DFT results

clean ruthenium (0001) surface, reaction Ta(NMe2)5 → C10H29N5Ta* + H* (by C-H scission; Ta(NMe2)5 = pentakis(dimethylamido)tantalum) at a full inhibitor layer of butanethiol (bound by BuSH → C4H9S* + ½ H2; 5.7 per nm²), supercell area 1.57 nm², p_gas = 10 Pa by transition-state theory on optB88-vdW//r²SCAN+rVV10 (remark: not checked against measurements; a surface atom is drawn up, over an unknown barrier; from a constrained structure, not a true saddle; the final products' energy is unknown; with estimated vibrations) → log10 of the site-normalized net reaction rate in s⁻¹ at 150 °C, with competing channels neglected -69.5, log10 of the site-normalized net reaction rate in s⁻¹ at 250 °C, with competing channels neglected -57.4, log10 of the site-normalized net reaction rate in s⁻¹ at 350 °C, with competing channels neglected -49.2
Si(001) with an overlayer of HfO2, Si atom (bonded to 1 P at 2.29 Å and 3 Si at 2.34 to 2.40 Å; bonded to the added P; 1.8 Å into the Si from the interface) at a Si dangling bond (backed by three Si) with P in place of the Si (charge 0; 0.5 Å into the Si from the interface) in a stack by HSE06 ΔSCF (remark: atoms' shifts narrowly missed their lab check; one small model of the interface; the frozen core made Si's shifts 12% too large in test molecules) → Si 2p chemical shift relative to the same atom in the absence of the defect 0.39 eV